Calculated properties

| Crystal | Symmetry | Case | Functional | Remark | Result |
|---|---|---|---|---|---|
| Ti2MoAl5 | I4/mmm, #139 | - | r2SCAN meta-GGA | - | density of electronic states g(E) within roughly 0.2 eV on either side of the Fermi level 0.581 states/eV per atom |
| SrCuSi | P63/mmc, #194 | - | HISS | doubtful: the average over energy may be far from the value at the Fermi level itself, and can even change the other way | density of electronic states g(E) within roughly 0.2 eV on either side of the Fermi level 0.369 states/eV per atom |
| TaNi2As2 | P-3m1, #164 | same cell size and shape as HfNi2As2 | vdW-DF-cx | - | density of electronic states g(E) within roughly 0.2 eV on either side of the Fermi level 0.499 states/eV per atom |
| BaFeO3 | Pm-3m | -0.75% biaxial strain in the (001) plane | LDA+U | - | density of electronic states g(E) within roughly 0.2 eV on either side of the Fermi level 0.173 states/eV per atom; spin polarization around the Fermi energy 65.16 %; largest local spin magnetic moment μ_spin 3.621 μB; ΔE vs. the undeformed cell 1.348 meV per atom; mean biaxial stress (tension positive) -2.227 GPa |
| ordered Ge0.5Si2.5C | Pmm2, #25 | uniaxial [100] strain of +3.6% | DFT-LDA | - | density of electronic states g(E) within roughly 0.2 eV on either side of the Fermi level 0.102 states/eV per atom; ΔE vs. the undeformed cell 9.386 meV per atom; σ (uniaxial, tension positive) 6.266 GPa |
| CaAg3B | P-6m2, #187 | - | LDA (VWN) | - | density of electronic states g(E) within roughly 0.2 eV on either side of the Fermi level 0.409 states/eV per atom |
| layered LiMoO2 | R-3m, #166 | external pressure of 4 GPa | HSE06 hybrid DFT | - | density of electronic states g(E) within roughly 0.2 eV on either side of the Fermi level 0.180 states/eV per atom; mean magnitude of the group velocity on the Fermi surface 8.459 10⁵ m/s |
| TiVC | Pmn21, #31 | - | HSE12+SOC | - | density of electronic states g(E) within roughly 0.2 eV on either side of the Fermi level 0.295 states/eV per atom |